Computed values

## Ga2 Ir1 Ti3 (C2/c, no. 15)
DFT-r2SCAN results
N(E_F) with SOC: 0.70 per eV per atom

## Ir1 Pd1 Se4 (P2/m, no. 10)
r2SCAN+rVV10 results
N(E_F) with SOC: 0.29 per eV per atom

## Au1 Hg1 Te3 U1 (Cmcm, no. 63)
r2SCAN+rVV10 results
N(E_F) with SOC: 0.35 per eV per atom

## Au1 Nb2 Ta6 (C2/m, no. 12)
DFT-r2SCAN results
N(E_F) with SOC: 0.78 per eV per atom

## Ca2 Ge4 Ir3 Rh1 (P-4m2, no. 115)
DFT-r2SCAN results
N(E_F) with SOC: 0.40 per eV per atom

## Pt3 Sn1 Sr3 (Cmcm, no. 63)
DFT-r2SCAN results
N(E_F) with SOC: 0.62 per eV per atom

## Th2Ni17-type Yb2Co17
DFT-r2SCAN results
N(E_F) with SOC: 1.16 per eV per atom

## Ga2 Nb1 Ta1 (Pmc2_1, no. 26)
DFT-r2SCAN results
N(E_F) with SOC: 0.17 per eV per atom

## Ta1 V1 W4 (P4/mmm, no. 123)
DFT-r2SCAN results
N(E_F) with SOC: 0.46 per eV per atom
binding energy per atom relative to free atoms (SOC included): 7.18 eV per atom

## Ir4InSn6 (I-42m)
DFT-r2SCAN results
N(E_F) with SOC: 0.30 per eV per atom

## Ag5 Ca2 Pt5 (Pmmm, no. 47)
DFT-r2SCAN results
N(E_F) with SOC: 0.35 per eV per atom

## S2 Te2 Y3 (C2/m, no. 12)
r2SCAN+rVV10 results
N(E_F) with SOC: 0.26 per eV per atom

## Al1 Pt7 Sn2 (I4/mmm, no. 139)
DFT-r2SCAN results
N(E_F) with SOC: 0.50 per eV per atom

## Ca1 Cu3 Pt2 (P6/mmm, no. 191)
DFT-r2SCAN results
N(E_F) with SOC: 0.37 per eV per atom
binding energy per atom relative to free atoms (SOC included): 4.43 eV per atom

## Sc2NiPt9 (P4/mmm)
DFT-r2SCAN results
N(E_F) with SOC: 0.87 per eV per atom
binding energy per atom relative to free atoms (SOC included): 5.64 eV per atom

## Ni1 Pt1 (I4/mmm, no. 139)
DFT-r2SCAN results
N(E_F) with SOC: 0.87 per eV per atom
binding energy per atom relative to free atoms (SOC included): 4.93 eV per atom

## Bi1 Tl8 (I4/mmm, no. 139)
DFT-r2SCAN results
N(E_F) with SOC: 0.43 per eV per atom

## Sn8 Sr4 Zn1 (Pmm2, no. 25)
DFT-r2SCAN results
N(E_F) with SOC: 0.42 per eV per atom

## Ir1 La1 Pt1 (P-6m2, no. 187)
DFT-r2SCAN results
N(E_F) with SOC: 0.23 per eV per atom
binding energy per atom relative to free atoms (SOC included): 6.00 eV per atom

## Br9 Cd2 Cs3 Pu1 (P-3m1, no. 164)
r2SCAN+rVV10 results
N(E_F) with SOC: 0.29 per eV per atom

## In3 Mg1 Pt2 Sr2 (Cm, no. 8)
DFT-r2SCAN results
N(E_F) with SOC: 0.40 per eV per atom

## Ag1 Mn1 Na1 Te3 (P2_1/m, no. 11)
r2SCAN+rVV10 results
N(E_F) with SOC: 0.32 per eV per atom

## Li1 Mn1 O6 Te1 (P312, no. 149)
DFT-r2SCAN results
N(E_F) with SOC: 0.43 per eV per atom

## Bi3 Sc4 (I-43d, no. 220)
r2SCAN+rVV10 results
N(E_F) with SOC: 0.33 per eV per atom

## Sc4WRu5 (P4/mmm)
DFT-r2SCAN results
N(E_F) with SOC: 0.49 per eV per atom
binding energy per atom relative to free atoms (SOC included): 5.90 eV per atom

## Co4 Ir4 Ni1 (I4/mmm, no. 139)
DFT-r2SCAN results
N(E_F) with SOC: 0.98 per eV per atom
binding energy per atom relative to free atoms (SOC included): 5.37 eV per atom

## Mg1 Mn2 Te4 (Fd-3m, no. 227)
r2SCAN+rVV10 results
N(E_F) with SOC: 0.41 per eV per atom

## Pt2 Y3 Zn4 (C2/m, no. 12)
DFT-r2SCAN results
N(E_F) with SOC: 0.60 per eV per atom
binding energy per atom relative to free atoms (SOC included): 3.95 eV per atom

## Mg2HfRh3 (P-3m1)
DFT-r2SCAN results
N(E_F) with SOC: 0.28 per eV per atom
binding energy per atom relative to free atoms (SOC included): 5.00 eV per atom

## Ag3Pt3Te8 (R-3m)
r2SCAN+rVV10 results
N(E_F) with SOC: 0.59 per eV per atom

## Al3 Nb2 Pt1 (P6_3/mmc, no. 194)
DFT-r2SCAN results
N(E_F) with SOC: 0.23 per eV per atom
binding energy per atom relative to free atoms (SOC included): 5.54 eV per atom

## NiPtCuIn (F-43m)
DFT-r2SCAN results
N(E_F) with SOC: 0.47 per eV per atom